Tl6SBr4 [P4/mnc], Cd substituting for Tl (site 1 of 2), 1 in 24 | HISS | theoretical widest gap near the Fermi level: 1.025 eV | theoretical gap between filled and empty levels: 1.021 eV | net spin moment of the cell: 1 μB | largest spin moment on one atom: 0.239 μB